Simulation summary

Crystal	Symmetry	Functional	Remark	Result
Ca2NiO2(AsO4)	Cmc21, No. 36	r2SCAN+U	-	largest atomic moment 1.01 μB; magnetisation 0.00 T; lead of parallel spins over the best other order -1 meV per magnetic atom
Ir2FeAl	P4/mmm, No. 123	r²SCAN	-	largest atomic moment 3.42 μB; magnetisation 0.96 T; size of the spin polarisation at Fermi level 49 %; lead of parallel spins over the best other order 8 meV per magnetic atom
FeCoNi2Al4	P4/mmm, No. 123	r²SCAN	-	largest atomic moment 2.08 μB; magnetisation 0.43 T
Ni(VO)2(PO4)2	P21/c, No. 14	r2SCAN+U	-	largest atomic moment 1.70 μB; magnetisation 0.00 T; lead of parallel spins over the best other order -1 meV per magnetic atom
CrTa3O6	P6322, No. 182	PBE	-	largest atomic moment 2.44 μB; magnetisation 0.00 T; lead of parallel spins over the best other order -4 meV per magnetic atom
BeTi2O3	P-62m, No. 189	r2SCAN+U	-	largest atomic moment 1.13 μB; magnetisation 0.00 T
NiFeF6	C2/c, No. 15	r2SCAN+U	-	largest atomic moment 4.01 μB; magnetisation 0.00 T; lead of parallel spins over the best other order -26.2 meV per magnetic atom
LiSc6Mg	P-6m2, No. 187	PBE	-	largest atomic moment 0.31 μB; magnetisation 0.00 T; size of the spin polarisation at Fermi level 0.0 %; lead of parallel spins over the best other order -1 meV per magnetic atom
Mn5Sb2O12	I41/acd, No. 142	r²SCAN	the magnetic order is undecided	largest atomic moment 4.19 μB; magnetisation 0.00 T; lead of parallel spins over the best other order -24 meV per magnetic atom
CrTiSiO5	C2/c, No. 15	r2SCAN+U	-	largest atomic moment 2.39 μB; magnetisation 0.00 T; lead of parallel spins over the best other order -111.5 meV per magnetic atom
LiMnO(PO4)	P-1, No. 2	r2SCAN+U	-	largest atomic moment 2.43 μB; magnetisation 0.00 T; lead of parallel spins over the best other order -25 meV per magnetic atom
FeCrO4	Cmcm, No. 63	r²SCAN	-	largest atomic moment 3.69 μB; magnetisation 0.66 T
Na2CrCl4	P21/c, No. 14	r2SCAN+U	-	largest atomic moment 3.46 μB; magnetisation 0.00 T; lead of parallel spins over the best other order -1 meV per magnetic atom
Mn2ScO5(OH)	Cm, No. 8	r²SCAN	-	largest atomic moment 2.40 μB; magnetisation 0.00 T; lead of parallel spins over the best other order -20 meV per magnetic atom
K2RuSbO6	R-3	r²SCAN	-	largest atomic moment 1.59 μB; magnetisation 0.23 T
CaPuF6	Amm2, No. 38	r²SCAN	the magnetic order is undecided	largest atomic moment 3.50 μB; magnetisation 0.47 T; lead of parallel spins over the best other order 0.0 meV per magnetic atom